Computed values

Compound	Space group	Case	Functional	Remark	Result
C14H18Br2At2N2	P-1	at a pressure of 4.5 GPa	N12	-	theoretical smallest direct gap 2.007 eV
MnFe2Co4Pt2	P3m1	-1% biaxial strain in the (0001) plane	PBEsol	-	theoretical band-gap energy 0.00 eV
Hf2CS MAX phase	-	-2% equibiaxial strain in (0001)	r2SCAN	-	strain perpendicular to the (0001) plane 1.311 %
RbMgCrF6	P312	-	PBEsol+DMFT	doubtful: the differences between the cells may be largely numerical noise or rounding	theoretical band-gap energy 3.52 eV
SrCuSn	P63/mmc	-	vdW-DF-C09	doubtful: it relaxed to a cell whose proportions differ from the given one's by over 8%	E_f -0.42 eV atom⁻¹
FrKNaSb	P-3m1	-	PET-MAD-S 1.6+D3(BJ) (machine-learned potential)	without LO-TO splitting	highest phonon wavenumber at q = 0 (without LO–TO splitting) 158 cm^-1
La2CdPtO6	R-3	-1.2% strain applied along the [1-100] axis	evGW@r2SCAN	-	theoretical band-gap energy 4.13 eV
Pb3STe2	P3m1	-	PBEsol+D3(BJ)	doubtful: it includes the strain energy of another functional's geometry	E_f -0.17 eV atom⁻¹
Cs2CrClBr5	I4mm	spins alternating (101) planes	HSEsol	-	theoretical band-gap energy 0.00 eV
Sr4AuCd3	Pmm2	-	vdW-DF2	-	density of states within about 0.2 eV of the Fermi energy 0.758 states/eV per atom
MoRu5	Cmmm	at 1.5 GPa	r2SCAN	-	density of states within about 0.2 eV of the Fermi energy 1.062 states/eV per atom
Hf3Zr3GaBi2	P-62m	+1.5% equibiaxial strain in (11-20)	MACE-MPA-0 (machine-learned potential)	-	E_strain 4.860 meV per atom; mean in-plane stress (negative in compression) 2.296 GPa
copper(I) dicyanamide (CuC2N3)	Cmcm	-	r2SCAN	-	onset energy of strong light absorption (abs. coeff. 10/μm) 2.787 eV; reflectivity R(λ = 589 nm) 17.56 %; 589 nm refractive index 2.442; k (589 nm) 0.000; 193 nm refractive index 1.605; k (193 nm) 1.153
Ir5NiGe4	Pm	-	LDA	-	theoretical band-gap energy 0.00 eV
LuAgS2	I41md	-	r2SCAN	-	E_f -1.52 eV atom⁻¹
In2MnZnF6	Fm-3m	-2% uniaxial strain along [110]	r2SCAN	-	magnetic moment per atom 0.50 Bohr magnetons per atom